Calculated properties

bare Mo(110) versus AlN(0001), with NH2 on three in four of the top Al atoms and NH3 on the rest, initial uptake of tricarbonyl(cycloheptatriene)molybdenum with no inhibitor, precursor at 10 Pa | transition-state theory on optB88-vdW//r²SCAN+rVV10 (no better than guessing on published processes) (remark: r2SCAN+rVV10 missed its lab check on sticking probabilities; first steps on ideal surfaces, not a film's selectivity; this approach missed its lab check on selectivity; uptake on Mo(110) may be too high) | log10 of the uptake rate ratio of Mo(110) to AlN at 150 °C: 16.4 | log10 of the uptake rate ratio of Mo(110) to AlN at 250 °C: 14.2 | log10 of the uptake rate ratio of Mo(110) to AlN at 350 °C: 12.7